Task: estimate the a dielectric-dependent hybrid+SOC result for the Ca0.5Pb0.5Hf0.5Ti0.5O3–BaZr0.25Ti0.75O3 heterointerface, (001) orientation, at the in-plane lattice constant of Ca0.5Pb0.5Hf0.5Ti0.5O3.
Answer: VBO (first layer − the second layer) 1.133 eV, calculated band gap of the first layer 3.176 eV and calculated band gap of the second layer 3.473 eV

Task: estimate the r²SCAN result for largely disordered Ba3Zr on amorphous ZrO2 with 7 O/nm² between them (remark: a learned potential made the glass; this method failed its lab check).
Answer: effective gate work function φm,eff 3.665 eV

Q: What does r2SCAN+rVV10 give for a film of hexagonal LiO(10-12) on mullite-type Bi2Al4O9(010)?
A: The work of interfacial separation is 0.76 J m⁻², the shortest distance across the interface is 1.95 Å and the interfacial dipole shift is -0.41 eV.

Task: estimate the r2SCAN+rVV10 with HSE06 band edges result for the rock salt-type LiF(110)–In(101) interface.
Answer: n-type SBH 5.72 eV

Task: estimate the r2SCAN+rVV10 with HSE06 band edges result for monoclinic LuNbO4(22-1) covered by cubic HfO2(111).
Answer: VBO (film − the substrate) 0.55 eV and CBO (film − the substrate) 0.78 eV

Q: What does r2SCAN+rVV10 with HSE06 band edges give for rhombohedral BaTiF6(01-12) covered by rhombohedral MnTiO3(10-14)?
A: The VBO (film − the substrate) is 4.00 eV and the CBO (film − the substrate) is 0.72 eV.

Q: What does r2SCAN+rVV10 give for Pnma YAlO3(001) on Fm-3m Rh(110) (remark: an idealized interface; this method failed its lab check)?
A: The ion-clamped inverse interfacial capacitance Ci⁻¹ is -0.2 m²/F and the ΔEOT (frozen ions) is -0.1 Å.

Q: What does r2SCAN with HSE06 band edges give for NiSi on diamond(001) (remark: this method failed its lab check)?
A: The n-type SBH is 4.56 eV and the p-type SBH is 0.74 eV.

Q: What does r2SCAN+rVV10 with HSE06 band edges give for Fm-3m NiSi2(111) on P21/c Ba3As14(010) (remark: this method failed a lab check: a barrier's change between two metals on one substrate)?
A: The n-type SBH is 0.78 eV and the p-type SBH is 0.97 eV.

Task: estimate the r2SCAN+rVV10 with HSE06 band edges result for tetragonal InGaP2(100) [zincblende (110)] covered by cubic CuBr(110), fit 3 (remark: this method missed its lab check).
Answer: VBO (film − the substrate) 0.18 eV and CBO (film − the substrate) 0.59 eV

Q: What does r2SCAN+rVV10 give for I4/mcm Ta2Ni(110) on F-43m CdSe(110) (remark: this method failed a lab check: work of separation)?
A: The work of interfacial separation is 2.50 J m⁻².

Q: What does HSE06+SOC give for the GaAs0.4375Sb0.5625–InAs heterointerface, (001) orientation, at the in-plane lattice constant of AlP0.3125Sb0.6875?
A: The CBO (second layer − the first layer) is -0.606 eV, the VBO (first layer − the second layer) is 0.322 eV, the calculated band gap of the first layer is 0.603 eV and the calculated band gap of the second layer is 0.318 eV.

Task: estimate the r2SCAN+rVV10 with HSE06 band edges result for bcc Nb(110) on orthorhombic SiSe2(010) (remark: this method failed a lab check: a barrier's change between two metals on one substrate).
Answer: n-type SBH 1.32 eV and p-type SBH 1.34 eV

Task: estimate the r2SCAN with HSE06 band edges result for LaRh3 on AlN(000-1) (remark: this method failed its lab check).
Answer: n-type SBH 3.18 eV and p-type SBH 2.43 eV

Task: estimate the HSE result for tetragonal InGaAs2(100) [zincblende (110)] covered by zinc-blende ZnTe(110), fit 3 (remark: this method missed its lab check).
Answer: VBO (film − the substrate) -0.23 eV and CBO (film − the substrate) 1.22 eV

Q: What does r2SCAN+rVV10 give for a film of Heusler Co2MnSn(110) on cubic ZnAl2O4(110) (remark: this method failed a lab check: work of separation)?
A: The work of interfacial separation is 1.45 J m⁻².